Simulation summary

SiO2 on Si(001) under 1.5% biaxial tension, Si dangling bond (backed by three Si, a model of the Pb1 centre) near the interface, 1.1 Å into the Si from interface 1, Fermi level at the VBM of Si, against H2 molecules by DFT (r2SCAN) (remark: one site in one model; not checked against measurements) -> formation energy of the charge state +1 defect from the hydrogen-passivated site 1.26 eV, formation energy of the charge state 0 defect from the hydrogen-passivated site 1.02 eV, formation energy of the charge state -1 defect from the hydrogen-passivated site 1.80 eV
•C≡Si3 defect near the interface of SiO$_{2}$ on polar-face 4H-SiC in model 3, 0.9 Å into the 4H-SiC from interface 2, the C face, (000-1), of 4H-SiC against SiO2, Fermi level at the VBM of 4H-SiC, against H2 molecules by hybrid DFT (HSE06) (remark: one site in one model; not checked against measurements) -> formation energy of the charge state +1 defect from the hydrogen-passivated site 2.42 eV, formation energy of the charge state 0 defect from the hydrogen-passivated site 2.19 eV, formation energy of the charge state -1 defect from the hydrogen-passivated site 3.91 eV